Computed values

## free-standing HfO2 slab (parent phase: tetragonal P42/nmc, orientation: (101), cation layers: 6), bare slab with 2 Dy replacing Hf in the second cation layer and 1 oxygen vacancy per 45 Å² in-plane cell, indices in the 3.6 × 3.6 × 5.2 Å basis
r2SCAN on r2SCAN+rVV10 geometries results
remark: not checked against measurements; the doped film is only metastable
solution energy (taking up bixbyite Dy2O3 and giving off monoclinic HfO2): -0.712 eV per Dy
change in vacuum-level discontinuity on dopant incorporation (surface near the dopants minus remote surface): -1.13 eV